Computed values

| Crystal | Space group | System | Method | Result |
|---|---|---|---|---|
| SrRhIrGe2 | I-4m2 | neutral Ge-on-Rh antisite, 25-atom cell | DFT (PBEsol) | density of states within about 0.4 eV of the Fermi level 0.400 states/eV per atom |
| orthorhombic Ba$_2$SrAg | Pnma, orthorhombic | - | MACE-MPA-0 (machine-learned potential) | formation energy -0.15 eV/atom |
| rhombohedral Sc$_2$ZnO$_4$ | R3m, rhombohedral | Al substitutional on Sc (AlSc) (4-fold site), 1 of 8 replaced | r2SCANh | calculated widest gap near the Fermi level 4.686 eV; calculated gap between filled and empty levels 4.686 eV |
| trigonal Li$_2$MgNi$_3$H$_9$ | P-3m1, trigonal | - | HSE06 hybrid DFT | calculated band gap 0.00 eV |